r2SCAN run on monoclinic TiRhSn in Cm, #8 (remark: signs depend on the cell's orientation) finished: piezoelectric constant e11 = -0.38 C m⁻², piezoelectric constant e12 = 1.44 C m⁻², piezoelectric constant e13 = 0.41 C m⁻², piezoelectric constant e15 = 0.38 C m⁻², piezoelectric constant e24 = 0.57 C m⁻², piezoelectric constant e26 = 1.05 C m⁻²
r2SCAN run on LaSiBO5 stillwellite in P3_1, #144 (remark: signs depend on the cell's orientation) finished: piezoelectric constant e11 = 0.26 C m⁻², piezoelectric constant e14 = 0.05 C m⁻², piezoelectric constant e15 = 0.07 C m⁻², piezoelectric constant e22 = 0.00 C m⁻², piezoelectric constant e31 = 0.40 C m⁻², piezoelectric constant e33 = -0.31 C m⁻²
r2SCAN run on orthorhombic ordered Sr0.5Ca0.5SnO3 in Pmc2_1, #26 (remark: signs depend on the cell's orientation) finished: piezoelectric constant e15 = -0.21 C m⁻², piezoelectric constant e24 = -0.19 C m⁻², piezoelectric constant e31 = -0.04 C m⁻², piezoelectric constant e32 = 0.01 C m⁻², piezoelectric constant e33 = 0.00 C m⁻²
r2SCAN+rVV10 and r2SCAN run on KB5O6(OH)4·2H2O in Aea2 (remark: signs depend on the cell's orientation) finished: piezoelectric constant e15 = -0.01 C m⁻², piezoelectric constant e24 = -0.08 C m⁻², piezoelectric constant e31 = -0.02 C m⁻², piezoelectric constant e32 = -0.04 C m⁻², piezoelectric constant e33 = 0.04 C m⁻²
r2SCAN run on monoclinic Bi3(Se2O5)(SeO3)3F in P2_1, #4 (remark: signs depend on the cell's orientation) finished: piezoelectric constant e14 = -0.03 C m⁻², piezoelectric constant e16 = 0.08 C m⁻², piezoelectric constant e21 = 0.08 C m⁻², piezoelectric constant e22 = 0.06 C m⁻², piezoelectric constant e23 = -0.10 C m⁻², piezoelectric constant e25 = 0.14 C m⁻²
r2SCAN run on rhombohedral NbSb3(PO4)6 in R3, #146 (remark: signs depend on the cell's orientation) finished: piezoelectric constant e11 = -0.15 C m⁻², piezoelectric constant e14 = 0.01 C m⁻², piezoelectric constant e15 = -0.14 C m⁻², piezoelectric constant e22 = 0.33 C m⁻², piezoelectric constant e31 = 0.09 C m⁻², piezoelectric constant e33 = 0.04 C m⁻²
r2SCAN run on wurtz-stannite Li2CdGeS4 (remark: signs depend on the cell's orientation) finished: piezoelectric constant e15 = -0.16 C m⁻², piezoelectric constant e24 = -0.14 C m⁻², piezoelectric constant e31 = -0.15 C m⁻², piezoelectric constant e32 = -0.21 C m⁻², piezoelectric constant e33 = 0.32 C m⁻²
r2SCAN run on Zn2GaTaN4 in Pmn21 (remark: signs depend on the cell's orientation) finished: piezoelectric constant e15 = 0.11 C m⁻², piezoelectric constant e24 = 0.27 C m⁻², piezoelectric constant e31 = 0.30 C m⁻², piezoelectric constant e32 = 0.28 C m⁻², piezoelectric constant e33 = -0.78 C m⁻²
r2SCAN+rVV10 and r2SCAN run on gamma-GaSe in R3m (remark: signs depend on the cell's orientation) finished: piezoelectric constant e15 = 0.03 C m⁻², piezoelectric constant e22 = -0.16 C m⁻², piezoelectric constant e31 = 0.01 C m⁻², piezoelectric constant e33 = 0.03 C m⁻²
r2SCAN run on BaGe4O9 in P321 (remark: signs depend on the cell's orientation) finished: piezoelectric constant e11 = -0.11 C m⁻², piezoelectric constant e14 = 0.04 C m⁻²
r2SCAN+rVV10 and r2SCAN run on calcium monocarboaluminate (Ca4Al2(CO3)(OH)12·5H2O) (remark: signs depend on the cell's orientation) finished: piezoelectric constant e31 = 0.01 C m⁻², piezoelectric constant e32 = 0.01 C m⁻², piezoelectric constant e33 = 0.02 C m⁻², piezoelectric constant e34 = -0.02 C m⁻², piezoelectric constant e35 = 0.01 C m⁻², piezoelectric constant e36 = 0.02 C m⁻²
r2SCAN+rVV10 and HSE06 run on hexagonal La3AlVSe7 in P6_3, #173 (remark: signs depend on the cell's orientation) finished: piezoelectric constant e14 = -0.06 C m⁻², piezoelectric constant e15 = 0.14 C m⁻², piezoelectric constant e31 = 0.24 C m⁻², piezoelectric constant e33 = -1.19 C m⁻²
r2SCAN run on YP3O9 in Cc (remark: signs depend on the cell's orientation) finished: piezoelectric constant e31 = 0.01 C m⁻², piezoelectric constant e32 = 0.07 C m⁻², piezoelectric constant e33 = -0.06 C m⁻², piezoelectric constant e35 = -0.07 C m⁻²
r2SCAN run on tetragonal Cu2ZnTiS4 in I-42m, #121 (remark: signs depend on the cell's orientation) finished: piezoelectric constant e14 = 0.01 C m⁻², piezoelectric constant e36 = -0.15 C m⁻²
r2SCAN+U and HSE06 run on monoclinic Sr2FeAl3O8 in P2_1, #4 (remark: signs depend on the cell's orientation) finished: piezoelectric constant e34 = 0.02 C m⁻², piezoelectric constant e36 = -0.11 C m⁻²
r2SCAN+rVV10 and r2SCAN run on monoclinic KLaGeS4 in P2_1, #4 (remark: signs depend on the cell's orientation) finished: piezoelectric constant e14 = -0.01 C m⁻², piezoelectric constant e16 = -0.04 C m⁻², piezoelectric constant e21 = 0.21 C m⁻², piezoelectric constant e22 = 0.77 C m⁻², piezoelectric constant e23 = -0.07 C m⁻², piezoelectric constant e25 = -0.02 C m⁻²
r2SCAN run on monoclinic Ga2SeS2 in Cc, #9 (remark: signs depend on the cell's orientation) finished: piezoelectric constant e11 = 0.19 C m⁻², piezoelectric constant e12 = 0.10 C m⁻², piezoelectric constant e13 = -0.10 C m⁻², piezoelectric constant e15 = 0.08 C m⁻², piezoelectric constant e24 = 0.12 C m⁻², piezoelectric constant e26 = 0.03 C m⁻²
r2SCAN run on cubic ScNiAs in F-43m, #216 (remark: signs depend on the cell's orientation) finished: piezoelectric constant e14 = 0.39 C m⁻²
r2SCAN run on hexagonal Rb2ThF6 in P-62m, #189 (remark: signs depend on the cell's orientation) finished: piezoelectric constant e11 = 0.20 C m⁻²
r2SCAN run on trigonal InGaSiF6 in P3m1, #156 (remark: signs depend on the cell's orientation) finished: piezoelectric constant e15 = -0.13 C m⁻², piezoelectric constant e22 = -0.16 C m⁻², piezoelectric constant e31 = 1.02 C m⁻², piezoelectric constant e33 = 0.67 C m⁻²
r2SCAN run on Na10Be4Si4O17 in P-43m (remark: signs depend on the cell's orientation) finished: piezoelectric constant e14 = 0.27 C m⁻²
r2SCAN+U and HSE06 run on monoclinic GeVMoO6 in Pc, #7 (remark: signs depend on the cell's orientation) finished: piezoelectric constant e11 = -0.81 C m⁻², piezoelectric constant e12 = -0.76 C m⁻², piezoelectric constant e13 = -0.18 C m⁻², piezoelectric constant e15 = 0.27 C m⁻², piezoelectric constant e24 = 0.32 C m⁻², piezoelectric constant e26 = -1.22 C m⁻²
r2SCAN run on La5Y11O24 in P1 (remark: signs depend on the cell's orientation) finished: piezoelectric constant e31 = 0.04 C m⁻², piezoelectric constant e32 = 0.07 C m⁻², piezoelectric constant e33 = 0.14 C m⁻², piezoelectric constant e34 = -0.07 C m⁻², piezoelectric constant e35 = -0.04 C m⁻², piezoelectric constant e36 = 0.00 C m⁻²
r2SCAN run on Na3B3O4(OH)4 in Cc (remark: signs depend on the cell's orientation) finished: piezoelectric constant e31 = -0.21 C m⁻², piezoelectric constant e32 = 0.46 C m⁻², piezoelectric constant e33 = -0.16 C m⁻², piezoelectric constant e35 = -0.11 C m⁻²
r2SCAN run on tetragonal silver lanthanum molybdate (LaAgMo2O8) in I-4, #82 (remark: signs depend on the cell's orientation) finished: piezoelectric constant e14 = -0.10 C m⁻², piezoelectric constant e15 = -0.22 C m⁻², piezoelectric constant e31 = -0.08 C m⁻², piezoelectric constant e36 = 0.20 C m⁻²
r2SCAN run on triclinic Sr2B5O9(OH)·H2O in P1, #1 (remark: signs depend on the cell's orientation) finished: piezoelectric constant e31 = 0.05 C m⁻², piezoelectric constant e32 = 0.10 C m⁻², piezoelectric constant e33 = -0.12 C m⁻², piezoelectric constant e34 = 0.04 C m⁻², piezoelectric constant e35 = 0.14 C m⁻², piezoelectric constant e36 = 0.07 C m⁻²
r2SCAN run on BeZnSi2As4 in I-4 (remark: signs depend on the cell's orientation) finished: piezoelectric constant e14 = 0.13 C m⁻², piezoelectric constant e15 = 0.00 C m⁻², piezoelectric constant e31 = 0.02 C m⁻², piezoelectric constant e36 = 0.15 C m⁻²
r2SCAN run on rhombohedral NaSr3Be3(BO3)3F4 in R3m, #160 (remark: signs depend on the cell's orientation) finished: piezoelectric constant e15 = -0.22 C m⁻², piezoelectric constant e22 = 0.74 C m⁻², piezoelectric constant e31 = 0.10 C m⁻², piezoelectric constant e33 = 0.00 C m⁻²
r2SCAN+rVV10 and r2SCAN run on monoclinic ordered MgSnAs0.5P1.5 in C2, #5 (remark: signs depend on the cell's orientation) finished: piezoelectric constant e14 = 0.07 C m⁻², piezoelectric constant e16 = -0.12 C m⁻², piezoelectric constant e21 = -0.09 C m⁻², piezoelectric constant e22 = -0.02 C m⁻², piezoelectric constant e23 = 0.13 C m⁻², piezoelectric constant e25 = 0.07 C m⁻²
r2SCAN+U and HSE06 run on NiTi(PO4)2 in R3 (remark: signs depend on the cell's orientation) finished: piezoelectric constant e11 = 0.07 C m⁻², piezoelectric constant e14 = -0.01 C m⁻², piezoelectric constant e15 = -0.11 C m⁻², piezoelectric constant e22 = 0.02 C m⁻², piezoelectric constant e31 = -0.05 C m⁻², piezoelectric constant e33 = -0.19 C m⁻²
r2SCAN+rVV10 and r2SCAN run on defect chalcopyrite CdAl2Te4 in I-4 (remark: signs depend on the cell's orientation) finished: piezoelectric constant e14 = 0.13 C m⁻², piezoelectric constant e15 = -0.02 C m⁻², piezoelectric constant e31 = -0.01 C m⁻², piezoelectric constant e36 = 0.12 C m⁻²
r2SCAN+rVV10 and r2SCAN run on tetragonal MgBeTe2 in P-4m2, #115 (remark: signs depend on the cell's orientation) finished: piezoelectric constant e15 = -0.07 C m⁻², piezoelectric constant e31 = 0.05 C m⁻²